- α-cristobalite SiO2(101) with 4.9 single silanols per nm², reaction Si-O-H* + SiMe3(NMe2) → Si-O-SiMe3* + HNMe2 (next cycle's ligand exchange; following O-H* + SiCl4 → O-SiCl3* + HCl and then O-SiCl3* + H2O → O-SiCl2(OH)* + HCl and then O-SiCl2(OH)* + H2O → O-SiCl(OH)2* + HCl and then O-SiCl(OH)2* + H2O → O-Si(OH)3* + HCl; the grafted Si is bonded to one O of the surface), 1.63 nm² cell: rev-vdW-DF2//r2SCAN+rVV10 (remark: not checked against measurements) initial-state adsorption energy ΔE_ads (negative if energetically favourable) -0.94 eV, reaction energy from separated reactants to separated products -0.91 eV, final-state energy with the by-product desorbed, referenced to the isolated reactants (best site found) -0.99 eV, net energy change for adsorption plus surface reaction, starting from separated reactants and excluding product desorption -1.22 eV, energy of desorption of the volatile reaction product 0.31 eV